First-principles data

formula, system, functional, remark, result
a-SiO2 with a surface OH coverage of 4.1 per nm², "MoCl5 adsorbed on a full inhibitor layer of octylphosphonic acid (bound by OctPO3H2 + OH* → PC8H18O3* + H2O; 4.1 per nm²), less one molecule per cell,, cell footprint 1.45 nm²", transition-state theory on r2SCAN+rVV10, not checked against measurements; one patch of a glass that a learned potential made; the reference layer relaxed to a lower form; the slab has a lower form; with estimated vibrations, "molecular desorption activation energy from the local Arrhenius slope at 400 °C 0.63 eV; lg(A/s⁻¹) for desorption of the undissociated molecule, T = 400 °C 16.5; log10[k_des,mol (s⁻¹)] at 250 °C 10.5; log10[k_des,mol (s⁻¹)] at 400 °C 11.8; log10[k_des,mol (s⁻¹)] at 550 °C 12.7"
amorphous HfO2 with 6.7 OH per nm², "reaction O-H* + MoCp2H2 → O-MoH(C5H5)2* + H2 (MoCp2H2 = bis(cyclopentadienyl)dihydridomolybdenum), 1.19 nm² cell", r2SCAN+rVV10, one patch of a glass that a learned potential made, "d_Mo-O (new bond, product state) 2.15 Å"